First-principles data

HgCdSeTe (Pmm2) was studied in DFT (r2SCAN), where its average volume per atom equals 32.2 Å3/atom. HfZrNi4Si4 (Cmmm) was studied in PET-OMAD-S (machine-learned potential), where its average volume per atom equals 13.3 Å3/atom.